When glassy Y0.9Hf0.05Ta0.05O1.575 is calculated with r2SCAN (remark: a learned potential made the glass), the static dielectric constant is 18.575.
When glassy Si0.92Al0.08OxNy (N/(N+O) = 0.75) is calculated with r2SCAN (remark: a learned potential made the glass), the static dielectric constant is 7.732.
We ran r2SCAN on glassy Zn0.62In0.2Ga0.13Sn0.05O1.215 (remark: a learned potential made the glass) and found that its static dielectric constant is 14.645.
We ran r2SCAN on glassy Hf0.87Al0.13O1.935 (remark: a learned potential made the glass) and found that its static dielectric constant is 17.045.
We ran r2SCAN on glassy Ge19S37Si30Te14 (remark: a learned potential made the glass) and found that its static dielectric constant is 10.215.
When glassy Y0.37Hf0.33Zr0.3O1.815 is calculated with r2SCAN (remark: a learned potential made the glass), the static dielectric constant is 21.287.
We ran r2SCAN on glassy As37Ge32Te31 (remark: a learned potential made the glass) and found that its static dielectric constant is 21.675.
When glassy Al0.8Sc0.12La0.08O1.5 is calculated with r2SCAN (remark: a learned potential made the glass), the static dielectric constant is 10.949.
We ran r2SCAN on amorphous In56Zn28Al16 oxide (remark: a learned potential made the glass) and found that its static dielectric constant is 16.657.
We ran r2SCAN on glassy Ti0.5La0.28Ge0.13Ta0.09O1.905 (remark: a learned potential made the glass) and found that its static dielectric constant is 22.272.
We ran r2SCAN on amorphous Si37Hf34Al29 oxide (remark: a learned potential made the glass) and found that its static dielectric constant is 9.276.
When amorphous Ge23Si11Se40S26 is calculated with r2SCAN (remark: a learned potential made the glass), the static dielectric constant is 7.094.